HfZr3Zn2 in P4mm; r2SCAN; c-axis resistivity–mean free path product 23.28 10⁻¹⁶ Ω m²
CuW2CS2 in P3m1, no. 156; PBEsol; c-axis resistivity–mean free path product 51.70 10⁻¹⁶ Ω m²
PtCoSi4 in P4/mmm, no. 123, 6 GPa; r2SCAN; c-axis resistivity–mean free path product 17.57 10⁻¹⁶ Ω m²
SnZrCu in P63mc, no. 186; r2SCAN; c-axis resistivity–mean free path product 11.65 10⁻¹⁶ Ω m²
TiZrGe in I4/mmm, no. 139; r2SCAN; c-axis resistivity–mean free path product 14.92 10⁻¹⁶ Ω m²; total energy with respect to the P-62m structure 27.14 meV per atom
Ag2Si in R-3m, no. 166, using the Li2Si cell parameters; r2SCAN; c-axis resistivity–mean free path product 28.49 10⁻¹⁶ Ω m²
IrRu in P3m1, no. 156; r2SCAN; c-axis resistivity–mean free path product 7.755 10⁻¹⁶ Ω m²
Hf2PdAu3 in P4mm; r2SCAN; c-axis resistivity–mean free path product 192.7 10⁻¹⁶ Ω m²
NiRh2LaB in P4/mmm, no. 123; r2SCAN; c-axis resistivity–mean free path product 60.11 10⁻¹⁶ Ω m²
AuNiSr2N in P4/mmm, no. 123; r2SCAN; c-axis resistivity–mean free path product 10.67 10⁻¹⁶ Ω m²
Ag3Au2Zn in P4/mmm, on the lattice of Mg3Au2Zn; PBEsol; c-axis resistivity–mean free path product 10.16 10⁻¹⁶ Ω m²
SrLaCu2As2 in P-3m1, on the lattice of SrLaPt2As2; PBEsol; c-axis resistivity–mean free path product 126.2 10⁻¹⁶ Ω m²
Sn2Ag in I4/mcm, no. 140, using the AgIn2 cell parameters; PBEsol; c-axis resistivity–mean free path product 9.863 10⁻¹⁶ Ω m²
YRu2Ge2 in I4/mmm; r2SCAN; c-axis resistivity–mean free path product 10.82 10⁻¹⁶ Ω m²
YMg2Si2 in I4/mmm, no. 139; PBEsol; c-axis resistivity–mean free path product 10.71 10⁻¹⁶ Ω m²
Cu5Ta in P4/mmm, no. 123; PBEsol; c-axis resistivity–mean free path product 12.39 10⁻¹⁶ Ω m²
Ag3CaSi2 in P6/mmm, no. 191, using the CaAg3Ga2 cell parameters; PBEsol; c-axis resistivity–mean free path product 13.85 10⁻¹⁶ Ω m²
BaSrGa2Sn2 in P4mm, on the lattice of BaSrGa2Al2; PBEsol; c-axis resistivity–mean free path product 35.11 10⁻¹⁶ Ω m²
TiNb2C2 in R-3m; r2SCAN; c-axis resistivity–mean free path product 24.90 10⁻¹⁶ Ω m²
Cu2ZrLaSb2 in P-3m1, no. 164, using the LaZrPd2Sb2 cell parameters; PBEsol; c-axis resistivity–mean free path product 13.50 10⁻¹⁶ Ω m²
NiCuAs in P4/nmm; r2SCAN; c-axis resistivity–mean free path product 9.287 10⁻¹⁶ Ω m²
CaRhGe3 in I4mm; r2SCAN; c-axis resistivity–mean free path product 13.65 10⁻¹⁶ Ω m²
Ga2Pd2YLa in P-3m1, no. 164, using the LaScPd2Ga2 cell parameters; r2SCAN; c-axis resistivity–mean free path product 12.66 10⁻¹⁶ Ω m²
Au2MoZr3 in P4/mmm, no. 123, using the Zr3MoRh2 cell parameters; r2SCAN; c-axis resistivity–mean free path product 11.71 10⁻¹⁶ Ω m²
Sn2AuIn2 in P3m1, no. 156; r2SCAN; c-axis resistivity–mean free path product 11.26 10⁻¹⁶ Ω m²
WHf5 in P4/mmm, no. 123; r2SCAN; c-axis resistivity–mean free path product 20.25 10⁻¹⁶ Ω m²
Sc2N in I41/amd, no. 141; r2SCAN; c-axis resistivity–mean free path product 16.80 10⁻¹⁶ Ω m²
Ni3Zn2As in R-3m, no. 166; PBEsol; c-axis resistivity–mean free path product 6.042 10⁻¹⁶ Ω m²; Hill-averaged Poisson ratio 0.339; longitudinal acoustic velocity (polycrystalline average) 5.293 km s⁻¹; polycrystalline shear wave velocity 2.610 km s⁻¹; elastic Debye temperature θD 376.7 K
CuLaGe3 in I4mm, no. 107; PBEsol; c-axis resistivity–mean free path product 40.56 10⁻¹⁶ Ω m²
Hf2CoPdGe2 in P3m1; r2SCAN (remark: doubtful: two programs disagree under PBEsol); c-axis resistivity–mean free path product 66.20 10⁻¹⁶ Ω m²
Cu2CaAs2 in I4/mmm, no. 139; PBEsol; c-axis resistivity–mean free path product 12.20 10⁻¹⁶ Ω m²
Mg5Zn in P-62m; PBEsol; c-axis resistivity–mean free path product 9.495 10⁻¹⁶ Ω m²